DFT results

Calculations on MgB2GeN4 [I-42m, no. 121] (at 4 GPa) with PBEsol yield a static dielectric constant ε_0 of 11.
Calculations on Cs2CaH2F2 [I4/mmm, no. 139] (at 1 GPa) with r²SCAN yield a static dielectric constant ε_0 of 7.
Calculations on CaPdF6 [Fm-3m] with r2SCAN+D3(BJ) yield a static dielectric constant ε_0 of 4.
Calculations on Cs2NaTaSe4 [I-42m, no. 121] with r²SCAN yield a static dielectric constant ε_0 of 7.
With PBEsol, we obtain for Sc2Se2O6ClF [Pm, no. 6] a static dielectric constant ε_0 of 9.
With PBEsol, we obtain for RbAuSeS2 [C2/c, no. 15] a static dielectric constant ε_0 of 10.
Calculations on MgH2CdO2Cl2 [P3m1, no. 156] with PBEsol yield a static dielectric constant ε_0 of 8.
Calculations on CsInF2Cl2 [P4/mmm, no. 123] with PBEsol yield a static dielectric constant ε_0 of 7.
With LDA, we obtain for Mg2HgZnTe4 [Pmm2] (remark: doubtful) a static dielectric constant ε_0 of 11.
With r²SCAN, we obtain for SrGa4O7 [C2/c] (+1.5% uniaxial strain along [010]) a static dielectric constant ε_0 of 10.
Calculations on NaBeP [P4/nmm, no. 129] with PBEsol yield a static dielectric constant ε_0 of 13.
Calculations on LaLu3S4F4 [Imm2, no. 44] with PBEsol yield a static dielectric constant ε_0 of 25.
Calculations on CuAgB2S2Se2 [C2] (+1.6% biaxial strain in the (010) plane, other dimensions held) with r²SCAN yield a static dielectric constant ε_0 of 10.
Calculations on K2PtS2 [Immm] (+2% biaxial strain in the (010) plane) with PBEsol yield a static dielectric constant ε_0 of 10.
Calculations on LuGaB2O6 [R-3] with PBEsol yield a static dielectric constant ε_0 of 12.
With r2SCAN+D4, we obtain for AgZn2GaS4 [I-42m] a static dielectric constant ε_0 of 9.
With r²SCAN, we obtain for Ba2H3Cl [P-3m1, no. 164] a static dielectric constant ε_0 of 11.
With PBEsol, we obtain for Sr2LaTaO6 [R-3] a static dielectric constant ε_0 of 42. In experiments on Sr(La0.5Ta0.5)O3 (alloy, P21/c), the static permittivity is 27.1 (ceramic, at 8.4 GHz).
Calculations on MgZn3SeTe3 [R3m, no. 160] with PBEsol yield a static dielectric constant ε_0 of 10.
Calculations on SnGe2SiS8 [P-4] with PBEsol yield a static dielectric constant ε_0 of 9.
Calculations on Rb3TeH [Pm-3m, no. 221] with PBEsol yield a static dielectric constant ε_0 of 12.
Calculations on MgHe2TiF6 [Fm-3m, no. 225] with LDA yield a static dielectric constant ε_0 of 6.
With N12, we obtain for GaNbO4 [F-43m, no. 216] (+1.5% uniaxial strain along [110]) a static dielectric constant ε_0 of 4.
Calculations on SrYAgSe3 [Cmcm, no. 63] with PBEsol yield a static dielectric constant ε_0 of 18.